O_i near the Al₂O₃/GaN(0001) interface (3.2 Å into the GaN from interface 1, the Ga face, (0001), of GaN against Al2O3, bonded to 4 Ga at charge +2, bonded to 2 Ga + 1 N at charge 0) was studied in HSE06 (remark: one site in one model; includes a wider rearrangement of the stack; the defect moves or rebonds away from this site; this method missed its lab check), where its effective correlation energy U (charge +1) equals -0.21 eV.
an interstitial O defect in the near-interface region of a SiO₂/4H-SiC(11-20) stack (distance to interface 1 = 0.6 Å, in a-SiO₂, CN(Si) = 2 at q = +2, CN(Si) = 2 at q = -2) was studied in HSE06 (remark: one site in one model; the defect moves or rebonds away from this site; this method missed its lab check), where its effective correlation energy U (charge +1) equals -0.40 eV.
interstitial O near the interface of amorphous ZrO2 on amorphous Al2O3 (1.5 Å into the amorphous Al2O3 from interface 1, bonded to 1 Al + 3 Zr at charge +2, bonded to 3 Al + 1 Zr at charge -2) was studied in r2SCAN (remark: one site in one model; the defect moves or rebonds away from this site; its depth differs with its charge; the same calculation in HSE06 missed its lab check), where its effective correlation energy U (charge +1) equals -0.87 eV.
Within TASK, an O vacancy near the interface of SiO2 on Si3N4 (model 2) (d = 0.6 Å from interface 1 into a-SiO₂, local coordination 2 × Si) (remark: one site in one model; the same calculation in HSE06 missed its lab check) is found to have an effective correlation energy U (charge +1) of 0.16 eV, an effective correlation energy U (charge 0) of 2.62 eV and an effective correlation energy U (charge -1) of 1.46 eV.
Within r2SCAN, O_i near the Al₂O₃/Al₀.₂₅Ga₀.₇₅N(0001) interface (0.9 Å into the amorphous Al2O3 from interface 1, the Ga face, (0001), of Al0.25Ga0.75N against Al2O3, bonded to 3 Al at charge +1, bonded to 3 Al at charge -2) (remark: one site in one model; the defect moves or rebonds away from this site; its depth differs with its charge; the same calculation in HSE06 missed its lab check) is found to have an effective correlation energy U (charge 0) of 1.24 eV.
Within TASK, interstitial O near the interface of monoclinic HfO2(001) on amorphous SiO2 (0.3 Å into the monoclinic HfO2 from interface 2, bonded to 2 Si at charge +2, bonded to 2 Si at charge -2) (remark: one site in one model; the defect moves or rebonds away from this site; its depth differs with its charge; the same calculation in HSE06 missed its lab check) is found to have an effective correlation energy U (charge +1) of 0.60 eV and an effective correlation energy U (charge 0) of 1.21 eV.
Within TASK, an O vacancy near the interface of Al2SiO5 on GaN(0001) (3.7 Å into the amorphous Al2SiO5 from interface 2, the N face, (000-1), of GaN against Al2SiO5, at a site bonded to 1 Al + 1 Si) (remark: one site in one model; includes a wider rearrangement of the stack; not converged with the cell's size; a lower structure may be missing; the same calculation in HSE06 missed its lab check) is found to have an effective correlation energy U (charge +1) of -1.05 eV.
Within TASK, N_O near the a-HfO₂/a-InGa₃Zn₂O₈ interface (interface 1, depth 1.5 Å into a-InGa₃Zn₂O₈, CN(Ga) = 2, CN(Hf) = 1) (remark: one site in one model; includes a wider rearrangement of the stack; not converged with the cell's size; the same calculation in HSE06 missed its lab check) is found to have an effective correlation energy U (charge 0) of -1.11 eV.
Within HSE06, interstitial O near the interface of SiO2 on the polar faces of Al0.25Ga0.75N (0.5 Å into the amorphous SiO2 from interface 2, the N face, (000-1), of Al0.25Ga0.75N against SiO2, bonded to 1 Ga + 1 Si at charge +2, bonded to 1 Ga + 1 Si at charge -2) (remark: one site in one model; includes a wider rearrangement of the stack; the defect moves or rebonds away from this site; an unsure charge correction; its depth differs with its charge; this method missed its lab check) is found to have an effective correlation energy U (charge -1) of -2.57 eV.
a Ge vacancy near the interface of pseudomorphic Ge on Si(001) (0.7 Å into the Ge from interface 1, at a site bonded to 2 Ge + 2 Si) was studied in TASK (remark: one site in one model; the same calculation in HSE06 missed its lab check), where its effective correlation energy U (charge -1) equals 0.24 eV.
a Si vacancy near the interface of HfO2/SiO2 on Si(110) (4.4 Å into the Si from interface 1, the upper (110) face of Si against SiO2, at a site bonded to 4 Si) was studied in r2SCAN (remark: one site in one model; a nearby site is lower; a lower state of another sort isn't counted; the same calculation in HSE06 missed its lab check), where its effective correlation energy U (charge +1) equals 0.23 eV, its effective correlation energy U (charge 0) equals 0.50 eV and its effective correlation energy U (charge -1) equals 0.31 eV.
Zn_Hf near the a-HfO₂/a-InGaZn₄O₇ interface (d = 1.0 Å from interface 2 into a-HfO₂, local coordination 7 × O) was studied in r2SCAN (remark: one site in one model; includes a wider rearrangement of the stack; involves a charge at which the stack's own anions bond to each other; the same calculation in HSE06 missed its lab check), where its effective correlation energy U (charge 0) equals 0.62 eV.
Within HISS, interstitial H near the β-Ga₂O₃(010)/a-SiO₂ interface (0.0 Å into the β-Ga2O3 from interface 2, bonded to 1 O at charge +1, bonded to 1 Ga at charge -1) (remark: one site in one model; the H stays a proton, with its electrons on the stack's own atoms; the same calculation in HSE06 missed its lab check) is found to have an effective correlation energy U (charge 0) of -0.29 eV.
In_Hf near the a-HfO₂/a-InGaZnO₄ interface (d = 1.5 Å from interface 1 into a-HfO₂, local coordination 6 × O) was studied in r2SCAN (remark: one site in one model; includes a wider rearrangement of the stack; involves a charge at which the stack's own anions bond to each other; not converged with the cell's size; the same calculation in HSE06 missed its lab check), where its effective correlation energy U (charge 0) equals -0.52 eV.
the In_As point defect near the HfO₂/In-terminated InAs(001) heterointerface (depth 8.2 Å into InAs from interface 1 (top cation-terminated InAs(001)/HfO₂ interface), bonded to 4 In) was studied in r2SCAN (remark: one site in one model; includes a wider rearrangement of the stack; not converged with the cell's size; its depth differs with its charge; the same calculation in HSE06 missed its lab check), where its effective correlation energy U (charge +3) equals -0.13 eV.
an In vacancy near the interface of Al2O3 on cation-terminated In0.5Ga0.5As(001) (0.3 Å into the In0.5Ga0.5As from interface 2, the lower cation-terminated (001) face of In0.5Ga0.5As against Al2O3, at a site bonded to 2 As + 3 O) was studied in HISS (remark: one site in one model; the defect moves or rebonds away from this site; includes a wider rearrangement of the stack; not converged with the cell's size; the same calculation in HSE06 missed its lab check), where its effective correlation energy U (charge +1) equals 1.47 eV and its effective correlation energy U (charge 0) equals -0.83 eV.
Within r2SCAN, a Ga vacancy near the interface of pseudomorphic Al0.5Ga0.5N on GaN(0001) (1.0 Å into the Al0.5Ga0.5N from interface 2, the N face, (000-1), of GaN against Al0.5Ga0.5N, at a site bonded to 4 N) (remark: one site in one model; the defect moves or rebonds away from this site; the same calculation in HSE06 missed its lab check) is found to have an effective correlation energy U (charge +3) of 0.87 eV.
interstitial O near the interface of amorphous HfO2 on amorphous Al2O3 (1.7 Å into the amorphous Al2O3 from interface 1, bonded to 2 Al + 1 Hf at charge +2, bonded to 3 Al at charge -2) was studied in HSE06 (remark: one site in one model; the defect moves or rebonds away from this site; its depth differs with its charge; this method missed its lab check), where its effective correlation energy U (charge +1) equals 0.18 eV and its effective correlation energy U (charge 0) equals 1.40 eV.
V_As near the Al₂O₃/InAs(001) interface (In-terminated InAs) (8.2 Å into the InAs from interface 2, the lower cation-terminated (001) face of InAs against Al2O3, at a site bonded to 4 In) was studied in TASK (remark: one site in one model; includes a wider rearrangement of the stack; a charge may be bound only by the small cell; the same calculation in HSE06 missed its lab check), where its effective correlation energy U (charge -2) equals -0.13 eV.
interstitial O near the interface of Al2O3 on 4H-SiC(0001) (5.0 Å into the 4H-SiC from interface 2, the C face, (000-1), of 4H-SiC against Al2O3, bonded to 1 C + 2 Si at charge +2, bonded to 3 Si at charge -2) was studied in HSE06 (remark: one site in one model; involves a charge that breaks a bond of the interface's own; this method missed its lab check), where its effective correlation energy U (charge 0) equals 2.41 eV and its effective correlation energy U (charge -1) equals 0.43 eV.
Within HISS, V_O near the a-La₂O₃/a-HfO₂ interface (d = 2.3 Å from interface 1 into a-La₂O₃, local coordination 4 × La) (remark: one site in one model; includes a wider rearrangement of the stack; a lower structure may be missing; the same calculation in HSE06 missed its lab check) is found to have an effective correlation energy U (charge +1) of -0.07 eV.
N_O near the a-HfO₂/a-In₃GaZn₂O₈ interface (layer: amorphous In₃GaZn₂O₈, distance from interface 1: 0.5 Å, bonded atoms: 1 Ga + 1 Hf + 1 Zn) was studied in r2SCAN (remark: one site in one model; includes a wider rearrangement of the stack; not converged with the cell's size; the same calculation in HSE06 missed its lab check), where its effective correlation energy U (charge +2) equals -0.22 eV and its effective correlation energy U (charge +1) equals -0.53 eV.
amorphous gallium zinc oxide (Ga:Zn = 5:1 in atomic ratio) with interstitial oxygen (per-site values, averaged) was studied in HSE06 (relaxed in HSE06) (remark: a learned potential made the glass; not checked against measurements, and a related check on crystals missed), where its effective correlation energy U equals -0.73 eV.